According to HSE12s, Heusler Co2MnSn has a magnetic moment of 2.1 μB per atom. As measured, it has a saturation moment per atom of 1.25 μB (L2_1 Heusler, magnetic measurements).
At the GFN1-xTB (tight binding) level, InGaAlP3 (space group No. 25) shows a G_H of 33.09 GPa, a Young's modulus (Voigt–Reuss–Hill average) of 86.08 GPa, a ν (Hill average) of 0.301, a hardness (Vickers, empirical estimate) of 4.996 GPa, a polycrystalline P-wave velocity of 5.644 km/s and a v_t (polycrystal) of 3.012 km/s.
According to DFT-HSE06, Nb4SiGeC2 (space group P-6m2) (remark: doubtful: it includes the strain energy of another functional's geometry) has a formation energy of -0.7 eV per atom.
According to DFT-PBEsol, CaAuInGa (space group No. 12) (pressurized to 4.5 GPa) has a lowest q = 0 optical phonon frequency ν_opt (minus sign if imaginary) of 69.20 1/cm.
According to DFT-r2SCAN, Rb2KTlI4 (space group No. 10) (-2.4% [100] uniaxial strain) has a mean atomic volume of 47 Å³ per atom.
At the SCAN+rVV10 level, NaLiH4O2BrI (space group Pm) (at 4 GPa) shows a mean atomic volume of 13 Å³ per atom.
According to optPBE-vdW, PdO2 (space group No. 166) has a theoretical band gap E_g of 1.0 eV.
According to PET-MAD-S 1.6 (machine-learned potential), Cu2HgSnTe4 (space group No. 121) has a lowest q = 0 optical phonon frequency ν_opt (minus sign if imaginary) of 34.87 1/cm.
At the DFT-r2SCAN level, Ir5Rh (space group No. 123) shows a mean atomic volume of 14 Å³ per atom.
According to DFT-r2SCAN, Fe2NiPd (space group No. 12) has a theoretical band gap E_g of 0.0 eV.
At the PBEsol0 level, CsCd2BO3Cl2 (space group No. 155) shows a theoretical band gap E_g of 4.9 eV.
According to DFT-PBEsol, LaCuAuAg (space group No. 160) has a room-temperature resistivity of 30 μΩ cm.
At the DFT (LDA) level, CuSiSbS (space group No. 160) (remark: doubtful: the gap is so narrow that the bands may be crossed or inverted) shows a theoretical minimum vertical band gap of 0.918 eV.
According to DFT-HSE06, Cu2CdGeTe4 (space group No. 121) (pressurized to 1 GPa) has a theoretical band gap E_g of 0.8 eV.
According to DFT-PBEsol, Co4PtNi (space group No. 191) (pressurized to 6 GPa) has a theoretical band gap E_g of 0.0 eV.
At the PET-OMAD-S (machine-learned potential) level, LiBaAs (space group P-6m2) (remark: without LO-TO splitting) shows a top zone-centre optical mode of 346 1/cm.
At the DFT-r2SCAN level, AgCuIn2Se4 (space group No. 82) (+1.5% shear deformation between [001] and [100]) shows a lowest q = 0 optical phonon frequency ν_opt (minus sign if imaginary) of 38.52 1/cm.
According to DD-RSH-CAM, AlGaO2Cl2 (space group Pmm2) has a theoretical band gap E_g of 7.6 eV.
According to r2SCAN+D3(BJ)-ATM, Ca2PtO4 (space group Cmmm) (remark: without LO-TO splitting) has a top zone-centre optical mode of 545 1/cm.
At the DFT (LDA) level, MnRh2Al3 (space group P4/mmm) (+1.5% biaxial strain in the (001) plane) shows a mean atomic volume of 13 Å³ per atom.
At the DFT-r2SCAN level, scrutinyite (PbO2) (-0.5% [100] uniaxial strain) shows a strain energy of 0.098 meV/atom and a stress along the uniaxial loading direction (positive for tension) of -0.447 GPa.
At the DFT-PBEsol level, Ba2MgS2Cl2 (space group No. 139) shows a m_e* of 0.85 m0.
At the OFR2 level, TiZr2V (space group No. 216) (remark: doubtful) shows a magnetic moment of 0.2 μB per atom.
According to AM05, ScMnPt2 (space group No. 139) has a density of states within about 0.2 eV of the Fermi energy of 0.522 states/eV per atom, a mean Fermi velocity ⟨v_F⟩ of 4.362 10⁵ m/s, a spin polarisation near the Fermi level of -47.09 % and a largest local magnetic moment (spin contribution) of 3.799 Bohr magnetons.